{"formula": "TiN(111) with a full monolayer of O at the next-layer N lattice sites and 1/3 ML H bonded to O", "case": "tetrakis(tert-butoxo)hafnium adsorbed, 1.62 nm² periodic slab, gas held at 10 Pa", "xc": "transition-state theory on rev-vdW-DF2//r²SCAN+rVV10", "remark": "not checked against measurements; a lower, reacted state exists", "log10 of the fractional coverage of physisorbed or chemisorbed intact molecules in equilibrium with the gas at 250 °C, not counting reactions": -10.4}
{"formula": "a-HfO2 slab with 6.7 surface OH per nm²", "case": "tetraisopropoxohafnium adsorbed on a full inhibitor layer of bis(dimethylamino)dimethylsilane (bound by SiMe2(NMe2)2 + H* → SiC4H12N* + C2H7N; 1.7 per nm²), less one molecule per cell,, 1.19 nm² periodic slab, gas held at 10 Pa", "xc": "transition-state theory on rev-vdW-DF2//r²SCAN+rVV10", "remark": "not checked against measurements; crowded by its periodic images; one patch of a glass that a learned potential made; with estimated vibrations", "log10 of the fractional coverage of physisorbed or chemisorbed intact molecules in equilibrium with the gas at 250 °C, not counting reactions": -5.6}
{"formula": "W(110), with half a layer of O in threefold hollows (2×1)", "case": "MoO2Cl2 adsorbed on a full inhibitor layer of (dimethylamino)trimethylsilane (bound by SiMe3(NMe2) → SiC3H9* + C2H6N*; 1.2 per nm²), less one molecule per cell,, 1.70 nm² cell, gas at 10 Pa", "xc": "transition-state theory on rev-vdW-DF2//r²SCAN+rVV10", "remark": "not checked against measurements; with estimated vibrations", "log10 of the fractional coverage of physisorbed or chemisorbed intact molecules in equilibrium with the gas at 400 °C, not counting reactions": -0.8}
{"formula": "clean Ru(10-10) surface", "case": "bis(ethylcyclopentadienyl)ruthenium adsorbed on a full inhibitor layer of aniline (bound by aniline → C6H6N* + ½ H2; 3.3 per nm²), less one molecule per cell,, 0.92 nm² periodic slab, gas held at 10 Pa", "xc": "transition-state theory on optB88-vdW//r²SCAN+rVV10", "remark": "not checked against measurements; crowded by its periodic images; its electronic state is in doubt; r2SCAN+rVV10's magnetism here may be an artefact; with estimated vibrations", "log10 of the fractional coverage of physisorbed or chemisorbed intact molecules in equilibrium with the gas at 250 °C, not counting reactions": -1.5}
{"formula": "model SiOCH: methylated a-SiO2, 2.8 Si-CH3 nm⁻², 1.4 OH nm⁻²", "case": "HCl adsorbed on a full inhibitor layer of acetic acid (bound by AcOH + OH* → C2H3O2* + H2O; 0.7 per nm²), 1.45 nm² periodic slab, gas held at 10 Pa", "xc": "transition-state theory on HSE06-D3(BJ)//r²SCAN+rVV10", "remark": "r2SCAN+rVV10 missed its lab check on layers' densities and losses; one patch of a glass that a learned potential made; the slab may have a lower form", "log10 of the fractional coverage of physisorbed or chemisorbed intact molecules in equilibrium with the gas at 250 °C, not counting reactions": -7.1}
{"formula": "c(2×2)-Cl phase on Cu(100), half a monolayer in the fourfold hollow sites", "case": "Mo(CO)6 adsorbed, 1.01 nm² periodic slab, gas held at 10 Pa", "xc": "transition-state theory on r²SCAN+rVV10", "remark": "not checked against measurements", "log10 of the fractional coverage of physisorbed or chemisorbed intact molecules in equilibrium with the gas at 250 °C, not counting reactions": -9.4}